Relaxed structures from a DFT study of these cases:
- an O vacancy with added 2 F near the interface of Si4O5N2 on Si(001)
- an O vacancy near the interface of Si4O5N2 on Si(001)

They can include metastable forms and reference structures, such as a clean host or a free molecule. Learned potentials proposed many of the starting structures, and made any amorphous part.

A periodic cell (F2H6N22O53Si154), relaxed in HSE06:
237
Lattice="11.5491 0 0 0 11.5491 0 -0.5436 -0.5228 28.8671" pbc="T T T"
O 10.901 7.259 0.168
O 0.381 11.347 0.349
O 3.292 11.313 0.356
Si 9.291 3.817 0.573
O 5.149 6.023 0.62
Si 4.933 11.243 0.641
Si 10.291 11.384 0.571
Si 2.212 3.572 0.714
Si 4.571 7.531 0.686
Si 5.178 3.285 0.836
Si 9.463 7.43 1.006
Si 2.273 7.578 1.048
Si 1.838 11.348 1.151
Si 9.564 1.777 1.837
O 5.551 8.066 1.87
Si 9.557 9.548 2.001
Si 5.48 1.454 2.14
Si 5.468 5.231 2.057
Si 1.808 5.527 2.072
Si 9.381 5.497 2.229
Si 1.85 1.822 2.264
Si 5.532 9.659 2.304
Si 1.815 9.416 2.402
Si 7.582 1.711 3.268
Si 11.357 1.853 3.427
Si 11.4 5.548 3.441
Si 7.395 5.59 3.425
Si 7.615 9.639 3.406
Si 3.661 5.561 3.536
Si 11.342 9.437 3.542
Si 3.708 1.713 3.651
Si 3.689 9.562 3.755
Si 7.498 3.635 4.737
Si 7.5 7.597 4.71
Si 7.585 -0.073 4.824
Si 11.357 7.481 4.828
Si 11.365 11.44 4.79
Si 3.706 3.677 4.926
Si 11.378 3.694 4.869
Si 3.705 7.512 4.89
Si 3.647 11.44 5.068
Si 9.406 7.523 6.14
Si 9.479 -0.112 6.194
Si 1.748 3.674 6.234
Si 5.652 3.66 6.216
Si 9.413 3.691 6.164
Si 1.739 7.523 6.191
Si 5.648 7.548 6.19
Si 5.666 11.417 6.226
Si 1.667 11.428 6.256
Si 5.655 5.614 7.543
Si 9.419 5.619 7.536
Si 1.711 9.467 7.53
Si 9.447 9.472 7.505
Si 1.725 1.775 7.608
Si 5.632 1.759 7.592
Si 9.457 1.787 7.569
Si 1.747 5.616 7.571
Si 5.626 9.475 7.551
Si 3.682 1.749 8.908
Si 7.541 1.755 8.938
Si 3.703 5.618 8.892
Si 7.534 5.622 8.939
Si 11.357 5.624 8.912
Si 3.653 9.49 8.858
Si 7.545 9.485 8.904
Si 11.36 9.48 8.894
Si 11.368 1.776 8.951
Si 3.686 3.674 10.243
Si 3.667 7.578 10.217
Si -0.17 -0.165 10.297
Si 3.662 -0.169 10.264
Si 7.529 -0.163 10.308
Si -0.171 3.694 10.281
Si 7.525 3.679 10.265
Si -0.168 7.579 10.253
Si 7.535 7.575 10.262
Si 5.566 -0.157 11.639
Si 9.442 3.645 11.6
Si 1.775 3.66 11.619
Si 5.597 3.687 11.606
Si 1.765 7.543 11.615
Si 9.467 7.592 11.602
Si 5.579 7.652 11.575
Si 1.77 -0.17 11.666
Si 9.461 -0.157 11.662
Si 9.494 5.609 12.829
Si 5.548 5.697 12.819
Si 1.765 5.589 12.944
Si 1.745 1.76 13.038
Si 5.557 1.765 12.988
Si 9.448 1.762 13.03
Si 1.835 9.444 13.023
Si 9.45 9.481 13.031
Si 5.595 9.513 13.064
Si 7.523 5.764 14.017
Si -0.2 5.43 14.239
Si 7.477 1.739 14.338
Si 3.711 5.691 14.277
Si -0.122 9.369 14.304
Si -0.185 1.708 14.419
Si 3.672 1.825 14.41
Si 7.53 9.591 14.437
Si 3.714 9.475 14.51
Si 7.35 3.862 15.282
Si -0.112 7.363 15.507
Si 7.534 7.541 15.554
Si 3.634 3.829 15.703
Si -0.162 11.239 15.689
Si 3.704 -0.073 15.807
Si -0.249 3.616 15.832
Si 3.753 7.484 15.845
Si 7.539 -0.057 15.934
Si 9.089 3.894 16.752
Si 5.636 4.455 16.784
Si 9.492 7.113 16.754
H 1.637 1.719 16.929
Si 5.796 6.808 16.931
Si 1.706 6.909 16.904
Si 1.694 0.221 16.99
Si 1.739 4.405 17.019
Si 9.594 -0.18 17.192
Si 5.558 -0.011 17.293
N 9.303 5.47 17.407
O 8.313 2.821 17.784
F 10.119 1.112 17.98
O 1.408 7.878 18.207
O 5.348 10.145 18.187
O 6.032 3.963 18.332
N 5.681 1.364 18.414
N 9.747 7.693 18.39
O 9.437 10.305 18.404
O 2.1 3.764 18.497
O 6.309 7.01 18.481
Si 6.921 2.628 18.604
Si 9.695 6.067 18.941
Si 1.825 0.032 19.33
Si 9.363 9.015 19.381
O 11.13 5.522 19.454
Si 4.42 10.003 19.537
N 3.552 -0.038 19.565
O 3.418 8.726 19.566
Si 1.812 8.436 19.664
Si 4.568 1.358 19.778
N 1.119 1.608 19.94
Si 7.141 7.117 19.872
Si 2.031 3.146 19.987
N 7.793 8.724 20.006
N 1.189 10.057 20.025
O 7.429 2.347 20.105
N 8.487 5.98 20.123
N 3.561 2.597 20.568
O 1.332 7.187 20.67
O 10.347 9.163 20.713
Si 0.446 5.772 20.806
O 5.414 9.784 20.789
O 7.602 -0.264 20.856
O 1.372 4.387 20.907
H 6.134 6.894 20.913
O 10.773 0.118 21.091
Si -0.096 1.566 21.128
Si 7.012 9.795 21.077
Si 7.063 1.223 21.234
O 10.219 2.603 21.209
Si -0.059 10.223 21.197
N 5.387 1.166 21.321
Si 8.999 5.708 21.737
H 2.957 0.526 22.046
N 10.745 5.905 22.029
Si 3.911 1.635 22.063
O 8.541 4.252 22.276
Si 9.155 2.777 22.443
O 7.917 1.734 22.502
F 0.729 1.844 22.475
O 8.095 6.781 22.54
O 7.268 9.307 22.611
O 0.607 10.28 22.688
Si 7.196 7.855 23.325
O 5.614 7.448 23.378
O 3.972 2.04 23.642
Si 10.946 6.188 23.726
O 9.942 2.53 23.816
H 1.143 4.653 23.779
O 10.803 7.765 24.102
Si 0.972 10.887 24.178
H 7.035 4.429 24.319
N 0.831 5.453 24.313
O 2.449 -0.007 24.383
O 9.615 5.576 24.442
O 3.205 8.096 24.358
O -0.092 0.476 24.599
Si 4.685 7.518 24.702
Si 3.564 1.055 24.913
N 7.8 7.768 24.927
Si 10.439 1.638 25.056
N 7.091 4.97 25.169
N 0.861 9.499 25.173
Si 8.358 6.111 25.315
O 4.871 0.249 25.431
O 4.59 6.032 25.382
Si 10.895 8.758 25.389
O 9.754 9.891 25.511
Si 2.172 8.496 25.565
O 9.198 0.91 25.79
N 5.348 8.618 25.844
Si 1.321 5.536 25.968
O 3.037 1.974 26.134
O -0.445 2.696 26.062
Si 7.026 8.833 26.056
N 7.241 10.551 26.057
Si 5.723 5.153 26.176
O 1.778 7.063 26.212
Si 8.868 10.979 26.338
O 2.455 4.47 26.408
Si 5.89 -0.086 26.665
O 10.886 7.895 26.747
O 2.933 9.351 26.691
N 5.086 3.687 26.81
N 8.854 6.169 26.937
Si 3.393 3.3 27.026
N -0.018 5.232 27.015
Si 4.43 9.092 27.201
O 6.435 1.298 27.307
Si -0.394 3.597 27.391
O 6.287 6.028 27.431
Si 10.444 6.492 27.432
O 7.427 8.375 27.566
Si 6.053 2.752 27.94
N 5.07 10.534 27.899
O 9.166 10.916 27.929
Si 7.618 6.795 27.951
O 0.682 2.855 28.317
O 9.837 3.575 28.288
O 4.368 7.89 28.259
O 7.403 3.416 28.52
H 1.206 7.272 28.558
N 3.177 2.998 28.742
